Calculated properties

Compound & Case & Functional & Remark & Result \\
\hline
H/Si(100)-(2×1) at one H per dimer atom & reaction Mo(NMe2)4 → Mo(NMe2)3* + NMe2* (opening one of the surface's Si-Si bonds; Mo(NMe2)4 = tetrakis(dimethylamido)molybdenum), 1.18 nm² cell & rev-vdW-DF2//r2SCAN+rVV10 & r2SCAN+rVV10 missed its lab check on barriers; a higher saddle may lie on the way; a structure isn't fully relaxed; an electron probably moves on adsorption; an unconfirmed saddle & activation barrier from the adsorbed state 1.03 eV \\
α-cristobalite SiO2(101) terminated by 4.9 non-geminal single silanol groups per nm² & reaction O-WF5* + ZnEt2 → O-WEtF4* + ZnEtF (ligand swap with a co-reactant; following O-H* + WF6 → O-WF5* + HF; the grafted W is bonded to one O of the surface), 1.63 nm² cell & r2SCAN+rVV10 & not checked against measurements; a higher saddle may lie on the way & activation energy from the adsorbed state 0.50 eV; relative energy of the transition state (zero = separated reactants) -0.25 eV; reverse barrier from the adsorbed products 1.04 eV; energetic span δE, max(Ej − Ei) with state j after state i, desorption included 1.73 eV \\